Calculated properties

## amorphous In-Zn oxide (In:Zn = 2:1), O atom (bonded to 4 In; 3.16 Å from the defect) at interstitial H (charge +1; as a hydroxyl; nearest metals Zn at 2.4 Å, Zn at 2.6 Å, In at 2.7 Å, In at 2.9 Å and In at 2.9 Å)
r²SCAN results
remark: not checked against measurements; a learned potential made the glass; without the cell's charged background, about 0.2 eV higher per unit of positive charge; with the core hole its sign may differ
initial-state O 1s binding-energy shift (relative to its element's mean in the defect-free film): 0.48 eV
initial-state O 1s binding-energy shift (relative to the same atom without the defect): -0.09 eV

## zinc-blende ZnS(110) with 1 ML of H$_{2}$S (one per surface Zn), one-third dissociated into SH and H, band of the S-H stretch of weakly hydrogen-bonded SH2 bonded to Zn (one mode per cell) at the reacting site after the step S-H* + HfCl4 → S-HfCl3* + HCl, 1.2 nm² cell
rev-vdW-DF2 results
remark: the product may have lower forms
mean length of the stretching bonds: 1.378 Å

## TiN(111)–orthorhombic Hf$_{0.5}$Zr$_{0.5}$O$_{2}$–TiN(111) sandwich structure with its oxygen content raised by 5.6 atoms/nm², O atom (bonded to 2 Zr at 2.14 to 2.23 Å, 1 Hf at 2.15 Å and 1 Y at 2.27 Å; bonded to the added Y; 3.8 Å into the orthorhombic Hf0.5Zr0.5O2 from the electrode's outer plane that the polarization points towards) at Y on Hf's site (2.9 Å into the orthorhombic Hf0.5Zr0.5O2 from the electrode's outer plane that the polarization points towards) in a stack
r2SCAN ΔSCF results
remark: atoms' shifts narrowly missed their lab check; one small model of the interface; the oxide has a head-to-head domain wall; the oxide's binding energies are probably too high
core-level O 1s binding energy (from the Fermi level, calibrated to one measured line): 531.80 eV

## clean Co(0001) single-crystal surface, ordered monolayer of the carboxylic acid C11H5F17O2 (R-COOH → RCOO* + ½ H2, R = 1H,1H,2H,2H-perfluorodecyl), 3.81 molecules per nm², 2 per cell
BEEF-vdW on rev-vdW-DF2 geometries results
remark: this kind of calculation missed its lab check; such changes were mostly too negative
change in work function on coating: 0.87 eV

## gaseous SiH(N(CH3)2)2(OCHO)
ωB97X-D3(BJ) results
dipole moment: 2.36 D

## amorphous In-Ga-Zn oxide (In:Ga:Zn = 1:3:2), O atom (bonded to 1 Ga and 2 Zn; 3.14 Å from the defect) at interstitial H (charge -1; as H on metal; nearest metals Zn at 1.8 Å, In at 2.0 Å, Zn at 2.0 Å, Ga at 3.1 Å and Zn at 3.6 Å)
r²SCAN results
remark: not checked against measurements; a learned potential made the glass; usually not the lowest form at this charge; includes a lasting rearrangement of the glass; without the cell's charged background, about 0.2 eV higher per unit of positive charge; with the core hole its sign may differ
initial-state O 1s binding-energy shift (relative to its element's mean in the defect-free film): -0.13 eV
initial-state O 1s binding-energy shift (relative to the same atom without the defect): 0.14 eV

## alpha-Ga$_{2}$O$_{3}$, potassium on the gallium site
HSE06 results
remark: a further charge may be stable
highest stable charge: 1 e
lowest stable charge: -2 e

## hexagonal La$_{2}$O$_{3}$ in P$\bar{3}$m1, lanthanum vacancy paired with hafnium on the lanthanum site, charge -3, spin 1/2, about C1 symmetry, nucleus: Hf with 5 O at 1.99 to 2.13 Å, part of the defect, 4.05 Å from the atom with the most spin
PBEsol on HSE06 geometries results
remark: not fully relaxed; probably depends on the cell's size; the isotropic part lacks core polarization
isotropic ¹⁷⁷Hf hyperfine coupling a: 24.8 MHz
axial ¹⁷⁷Hf hyperfine coupling b (A∥ = a + 2b): 0.16 MHz